La2IrTa3O12(11-21) surface (P-31m, No. 162)
functional: r2SCAN
surface energy: 1.17 J/m²

In16Se7S16F (Pm), (110) surface
functional: r2SCAN
surface energy: 0.35 J/m²

NiHf(BO3)2 (R-3, No. 148)
functional: r2SCAN+U
bulk modulus: 174 GPa

wurtzite manganese(II) selenide
functional: r2SCAN+rVV10
magnetic moment: 0.00 μB per atom

Zr2PbB2 (P-6m2, No. 187)
functional: PBEsol
density: 8.98 g/cm³
energy above competing phases: -3 meV/atom
states at Fermi level: 0.23 per eV per atom

MnGeSb2(110) surface (I-42d, No. 122)
functional: r2SCAN+rVV10
work function: 4.78 eV

Cs2Pb2Se3 (P213)
functional: r2SCAN+rVV10
magnetic moment: 0.00 μB per atom

NbFeAs4(20-1) surface (Cm, No. 8), slab: large
functional: RPBE
adsorption energy of COOH by RPBE: 0.12 eV

BaSi3O7 (Ama2, No. 40)
functional: HSE06
calculated least direct gap: 6.75 eV
calculated band gap with spin-orbit coupling: 6.64 eV

HZO (P2/c, No. 13)
functional: r2SCAN
calculated least direct gap: 5.00 eV

Ca5Mg4N6 (P21/c, No. 14)
functional: r2SCAN
bulk modulus: 82 GPa

Al5As3S3 (Pna21)
functional: HSE06
calculated least direct gap: 3.10 eV
calculated band gap with spin-orbit coupling: 3.06 eV

Sn14RuTe13 (R-3, No. 148)
functional: PBEsol
bulk modulus: 49 GPa

Mg3CrV4P16O48 (P2, No. 3)
functional: r2SCAN+U
remark: the magnetic order is undecided
magnetic moment: 0.11 μB per atom

Ti7In2B12 (P-6m2, No. 187)
functional: PBEsol
volume: 10.1 Å³ per atom

Al2(CO3)3 (P63/m, No. 176)
functional: r2SCAN+rVV10
formation energy: -2.09 eV per atom